Computed values

Crystal	Space group	System	Method	Remark	Result
L12 Fe<sub>3</sub>Ga	-	uniaxial strain ∥ [110]: -1%	DFT (LDA)	-	calculated E<sub>gap</sub> 0.00 eV
Ca<sub>7</sub>Bi<sub>3</sub>O<sub>2</sub>	I4/mmm	(001) in-plane biaxial strain of +2.4%	DFT-r2SCAN	-	lattice strain perpendicular to the (001) planes -3.459 %
FePt<sub>4</sub>PdAs	P4/mmm	constrained to the FePt<sub>4</sub>PdP lattice	DFT-PBEsol	doubtful	magnetocrystalline anisotropy per atom (positive favours an easy axis over an easy plane) -0.418 meV/atom
TiFe<sub>2</sub>Si<sub>3</sub>	Cmmm	-	vdW-DF2	doubtful: it includes the strain energy of another functional's geometry	heat of formation 0.02 eV per atom